Calculations on InY3 [P6_3/mmc] with r2SCAN yield an interband ε2 (3 eV) of 9.7 and an interband ε2 (5 eV) of 7.5. With r2SCAN+rVV10, we obtain for rock-salt TeY [Fm-3m] a colour CIELAB (L*) of 60, a colour CIELAB (a*) of 17, a colour CIELAB (b*) of 40 and a colour CIELAB (C*) of 43. With r2SCAN, we obtain for Nb6RhTa [Amm2] a field gradient Vzz (Ta) of 1.80 ×10²¹ V/m², a field gradient's asymmetry (Ta) of 0.98, a quadrupole coupling size (Ta) of 138 MHz, a highest NQR line (Ta) of 26.5 MHz, a field gradient Vzz (Rh) of 9.17 ×10²¹ V/m² and a field gradient's asymmetry (Rh) of 0.00. Calculations on La4S2SbSi [P2/m] with r2SCAN+rVV10 yield a resistivity times mean free path along worst axis of 31.7 ×10⁻¹⁶ Ω m². Calculations on CeN2Nd [R-3m] with r2SCAN yield an energy of formation of -1.66 eV/atom. With r2SCAN+U, we obtain for V5O12 [P21/c] an elastic constant (C11) of 119 GPa, an elastic constant (C12) of 47.5 GPa, an elastic constant (C13) of 17.5 GPa, an elastic constant (C22) of 123 GPa, an elastic constant (C23) of 17.1 GPa and an elastic constant (C33) of 64.4 GPa. With r2SCAN, we obtain for P2Pd7Sn [I4/mmm] a states at the Fermi level of 0.47 per eV per atom. With r2SCAN, we obtain for ordered LaPt2Ge1.5Si0.5 [P-4m2] an energy of formation of -1.07 eV/atom. Calculations on KCaYCl6 [P-31c] with HSE06 yield a calculated band gap of 6.72 eV. With r2SCAN, we obtain for AgAl5La6 [Cmmm] an electrons per atom (filled shells, Al 3p) of 2.0 and a band centre from the Fermi level (filled shells, Al 3p) of -1.38 eV. Calculations on Cu4SrZn9 [I4/mcm] with r2SCAN yield a calculated band gap of 0.00 eV. Calculations on CeCl4H2Y [P-6m2] with r2SCAN+rVV10 yield an electrons per atom (filled shells, Cl 3p) of 5.4 and a band centre from the valence band top (filled shells, Cl 3p) of -4.52 eV. Calculations on AlIrO6Ru [P-31c] with r2SCAN yield a bulk over shear modulus of 1.88, a longitudinal sound speed of 7.40 km/s, a transverse sound speed of 4.12 km/s, a mean sound speed of 4.59 km/s, a Debye temperature of 640 K and a minimum lattice thermal conductivity of 1.9 W/(m K). Calculations on F3Sn [P-1] with r2SCAN+rVV10 yield an electrons per atom (filled shells, Sn 5s) of 1.1, a band centre from the valence band top (filled shells, Sn 5s) of -4.04 eV, an electrons per atom (filled shells, Sn 5p) of 0.7, a band centre from the valence band top (filled shells, Sn 5p) of -4.64 eV, an electrons per atom (filled shells, F 2p) of 5.6 and a band centre from the valence band top (filled shells, F 2p) of -4.20 eV. Calculations on WMoSe3S [P3m1] with HSE06 yield a calculated least direct gap of 1.10 eV, a calculated band gap with spin-orbit coupling of 0.79 eV and a calculated least direct gap with spin-orbit coupling of 0.79 eV. With r2SCAN, we obtain for Al3Sc12Zr [P4/mmm] a resistivity times mean free path along worst axis of 42.2 ×10⁻¹⁶ Ω m² and a spin polarisation of current of 10 %.